First-principles data

compound, space group, theory, result
La2Mn2C3, C2/m, r2SCAN, bulk resistivity times mean free path along the axis where the product is largest 42.5 ×10⁻¹⁶ Ω m²
Co6 Mn5 Si1, Immm, r2SCAN, bulk resistivity times mean free path along the axis where the product is largest 21.8 ×10⁻¹⁶ Ω m²; transport spin polarization P_t 100 %
La2Pd6GaSi, Pmmn, r2SCAN, bulk resistivity times mean free path along the axis where the product is largest 24.5 ×10⁻¹⁶ Ω m²
Ag1 Pd2 Rh1 Sc4, R3̄m, r2SCAN, bulk resistivity times mean free path along the axis where the product is largest 12.1 ×10⁻¹⁶ Ω m²
Al1 O2 Pd1, R3̄m, r2SCAN, bulk resistivity times mean free path along the axis where the product is largest 326 ×10⁻¹⁶ Ω m²
Ge2 Rh1 Y1 Zn1, I4̄m2, r2SCAN, bulk resistivity times mean free path along the axis where the product is largest 21.2 ×10⁻¹⁶ Ω m²
Ir2 Pt2 Rh1, C2/m, r2SCAN, bulk resistivity times mean free path along the axis where the product is largest 6.06 ×10⁻¹⁶ Ω m²
Cu1 Sb2 Yb1, P4/nmm, r2SCAN, bulk resistivity times mean free path along the axis where the product is largest 32.2 ×10⁻¹⁶ Ω m²
Ba2Mg2Zn15, R-3m, r2SCAN, bulk resistivity times mean free path along the axis where the product is largest 20.4 ×10⁻¹⁶ Ω m²
Ni1 Y2 Zn3, Pmm2, r2SCAN, bulk resistivity times mean free path along the axis where the product is largest 14.8 ×10⁻¹⁶ Ω m²
Al1 As2 Sc6 Se3, C2/m, r2SCAN, bulk resistivity times mean free path along the axis where the product is largest 30.9 ×10⁻¹⁶ Ω m²
Al3 Au1 Cu1 Ni1 Zr3, P6̄, r2SCAN, bulk resistivity times mean free path along the axis where the product is largest 59.5 ×10⁻¹⁶ Ω m²
Sc4MgPdAl2, R-3m, r2SCAN, bulk resistivity times mean free path along the axis where the product is largest 27.3 ×10⁻¹⁶ Ω m²
In5 Zr2, P4/mbm, r2SCAN, bulk resistivity times mean free path along the axis where the product is largest 55.8 ×10⁻¹⁶ Ω m²
Er2 Ni3 Si5, Ibam, r2SCAN, bulk resistivity times mean free path along the axis where the product is largest 35.7 ×10⁻¹⁶ Ω m²
CaNi5P2, Immm, r2SCAN, bulk resistivity times mean free path along the axis where the product is largest 16.0 ×10⁻¹⁶ Ω m²; transport spin polarization P_t 8 %
Fe8 W3 Zr1, P3m1, r2SCAN, bulk resistivity times mean free path along the axis where the product is largest 21.2 ×10⁻¹⁶ Ω m²; transport spin polarization P_t -25 %
Co1 La5 Pb3, P6₃/mcm, r2SCAN, bulk resistivity times mean free path along the axis where the product is largest 92.6 ×10⁻¹⁶ Ω m²; transport spin polarization P_t -63 %
Al1 Mn2 W1, P4/mmm, r2SCAN, bulk resistivity times mean free path along the axis where the product is largest 20.7 ×10⁻¹⁶ Ω m²
Ga8 La3 Rh3, Immm, r2SCAN, bulk resistivity times mean free path along the axis where the product is largest 31.3 ×10⁻¹⁶ Ω m²
C2 Co1 Ga1 V4, P6̄m2, r2SCAN, bulk resistivity times mean free path along the axis where the product is largest 63.0 ×10⁻¹⁶ Ω m²
S2 Te1 Ti2, P2₁/m, r2SCAN, bulk resistivity times mean free path along the axis where the product is largest 569 ×10⁻¹⁶ Ω m²; transport spin polarization P_t -10 %
Al3 Pd1 Si2 Sr3, P6̄2m, r2SCAN, bulk resistivity times mean free path along the axis where the product is largest 64.2 ×10⁻¹⁶ Ω m²
Cu1 In1 Te3 Ti1, Cmcm, r2SCAN+rVV10, bulk resistivity times mean free path along the axis where the product is largest 198 ×10⁻¹⁶ Ω m²
Ag1 Au4 Ge3 Sr2, P4̄m2, r2SCAN, bulk resistivity times mean free path along the axis where the product is largest 28.3 ×10⁻¹⁶ Ω m²
Ca2 Cu2 Ge2 La1, R3̄m, r2SCAN+rVV10, bulk resistivity times mean free path along the axis where the product is largest 28.5 ×10⁻¹⁶ Ω m²
Al1 Er1 Pt1, Pnma, r2SCAN, bulk resistivity times mean free path along the axis where the product is largest 26.3 ×10⁻¹⁶ Ω m²
Ag1 Sb1 Sn2 Te4, P2/m, r2SCAN+rVV10, bulk resistivity times mean free path along the axis where the product is largest 78.5 ×10⁻¹⁶ Ω m²
C1 Ge2 La2 Ru2, C2/m, r2SCAN, bulk resistivity times mean free path along the axis where the product is largest 39.5 ×10⁻¹⁶ Ω m²
Hf2 Zn3, Cmcm, r2SCAN, bulk resistivity times mean free path along the axis where the product is largest 37.7 ×10⁻¹⁶ Ω m²
Au6 Mg5 Ti1, Immm, r2SCAN, bulk resistivity times mean free path along the axis where the product is largest 21.2 ×10⁻¹⁶ Ω m²; transport spin polarization P_t -16 %
Al2 Fe1 Pt1, P4/mmm, r2SCAN, bulk resistivity times mean free path along the axis where the product is largest 13.3 ×10⁻¹⁶ Ω m²; transport spin polarization P_t 56 %